DFT results

formula & system & theory & remark & result \\
\hline
gaseous CrCl4 & name: chromium tetrachloride & B2GP-PLYP-D3(BJ)//ωB97X-D3(BJ) & not checked against measurements; spin-contaminated & IE_v 10.36 eV; adiabatic ionization potential 9.62 eV; vertical detachment energy of the anion 4.40 eV \\
gaseous BMe2 & name: dimethylboron & ωB97M-V//ωB97X-D3(BJ) & not checked against measurements & IE_v 7.14 eV; adiabatic electron affinity (AEA) 0.06 eV; vertical detachment energy of the anion 0.29 eV \\